First-principles data

Calculations on amorphous Hf0.53Ba0.35Zr0.12Ox with r2SCAN+rVV10 (remark: a learned potential made the glass) yield a density of 7.136 g/cc, a Young modulus of 78.1 GPa, an average cation coordination of 6.35, a mean bond length of 2.361 Å and a ΔE_form of -3.57 eV per atom. With r2SCAN+rVV10, we obtain for amorphous zinc tin oxide (Zn0.61Sn0.39O1.39) (remark: a learned potential made the glass) a density of 6.142 g/cc, a Young modulus of 111 GPa, an average cation coordination of 4.91, a mean bond length of 2.027 Å and a ΔE_form of -1.67 eV per atom. Calculations on amorphous Hf-Sc-Zr-O-N (cation ratio Hf:Sc:Zr = 74:19:7, N/(N+O) = 0.38) with r2SCAN+rVV10 (remark: a learned potential made the glass) yield a density of 8.527 g/cc, a Young modulus of 156 GPa, an average cation coordination of 5.84, a mean bond length of 2.124 Å and a ΔE_form of -2.94 eV per atom. With r²SCAN, we obtain for amorphous As–Sb–S (37 at.% As, 23 at.% Sb and 40 at.% S) (remark: a learned potential made the glass) a static relative permittivity of 16.9. With r²SCAN, we obtain for amorphous Si-Ta-O-N (cation ratio Si:Ta = 64:36, N/(N+O) = 0.34) (remark: a learned potential made the glass) an energy of formation per atom of -2.189 eV per atom. With r2SCAN with HSE06's shift, we obtain for amorphous SiMgAlOx (Si:Mg:Al = 83:10:7) (remark: a learned potential made the glass) a theoretical optical band gap (Tauc) of 6.95 eV and a refractive index at 633 nm of 1.473. With r2SCAN with HSE06's shift, we obtain for amorphous Al-Si-Zr-O-N (cation ratio Al:Si:Zr = 77:18:5, N/(N+O) = 0.46) (remark: a learned potential made the glass) a theoretical optical band gap (Tauc) of 4.18 eV and a refractive index at 633 nm of 1.913. Calculations on amorphous Ge–Sb–Te–Se (41 at.% Ge, 19 at.% Sb, 27 at.% Te and 13 at.% Se) with r2SCAN with HSE06's shift (remark: a learned potential made the glass) yield a refractive index at 1550 nm of 4.716. With r2SCAN+rVV10, we obtain for amorphous As24Ga17Se59 (remark: a learned potential made the glass) a density of 4.487 g/cc, a Young modulus of 19.7 GPa, a mean coordination number of 2.75, a mean bond length of 2.424 Å and a ΔE_form of -0.267 eV per atom. With r2SCAN+rVV10, we obtain for amorphous Zn0.49Sn0.39Zr0.12Ox (remark: a learned potential made the glass) a density of 6.047 g/cc, a Young modulus of 113 GPa, an average cation coordination of 5.20, a mean bond length of 2.046 Å and a ΔE_form of -1.95 eV per atom. Calculations on amorphous Ge–Sb–Se (19 at.% Ge, 27 at.% Sb and 54 at.% Se) with r2SCAN with HSE06's shift (remark: a learned potential made the glass; this method failed a lab check: Tauc gap, between like materials) yield a theoretical optical band gap (Tauc) of 1.04 eV. Calculations on amorphous Si-Zr-O-N (cation ratio Si:Zr = 79:21, N/(N+O) = 0.77) with r2SCAN with HSE06's shift (remark: a learned potential made the glass) yield a theoretical optical band gap (Tauc) of 3.63 eV and a refractive index at 633 nm of 2.118. With r2SCAN with HSE06's shift, we obtain for amorphous Sn0.55In0.19Si0.18Zn0.08Ox (remark: a learned potential made the glass) a theoretical optical band gap (Tauc) of 2.67 eV and a refractive index at 633 nm of 1.968. Calculations on amorphous Si-Ca-O-N (cation ratio Si:Ca = 65:35, N/(N+O) = 0.65) with r2SCAN with HSE06's shift (remark: a learned potential made the glass) yield a theoretical optical band gap (Tauc) of 4.70 eV and a refractive index at 633 nm of 1.889. With r2SCAN+rVV10, we obtain for amorphous indium tin gallium oxide (In0.39Sn0.39Ga0.22O1.695) (remark: a learned potential made the glass) a density of 6.470 g/cc, a Young modulus of 114 GPa, an average cation coordination of 5.51, a mean bond length of 2.066 Å and a ΔE_form of -1.82 eV per atom. Calculations on amorphous germanium-silicon-tellurium (25 at.% Ge, 25 at.% Si and 50 at.% Te) with r²SCAN (remark: a learned potential made the glass) yield a static relative permittivity of 17.4.